DFT results

Calculations on S at the O position in m-HfO₂ (O site in a shell of 3 Hf, mean radius 2.08 Å, charge states +8 and +7 with net moments of 0 μB and 1 μB respectively) with r²SCAN (remark: it has rearranged away from the named sites; the same atoms are lower as another defect; one charge is never the lowest (negative U); an unsure charge correction; one vibration describes it poorly; such values missed their lab check) yield a ħΩ (charge +8, +8/+7 configuration coordinate) of 36 meV, a Huang–Rhys factor S for relaxation in charge state +7 from the geometry of charge state +8 of 99 and a ħΩ (charge +7, +8/+7 configuration coordinate) of 26 meV.
Calculations on S at the O position in quartz (SiO₂) (P3₂21) (net magnetization 0 μB (q = +2), 1 μB (q = +1)) with r²SCAN (remark: it has rearranged away from the named sites; the same atoms are lower as another defect; one vibration describes it poorly; one charge would lose its carrier to a band; such values missed their lab check) yield a ħΩ (charge +2, +2/+1 configuration coordinate) of 34 meV, a Huang–Rhys factor S for relaxation in charge state +1 from the geometry of charge state +2 of 190, a ħΩ (charge +1, +2/+1 configuration coordinate) of 17 meV and an emission FWHM at 0 K for electron capture in charge state +2 of 0.78 eV.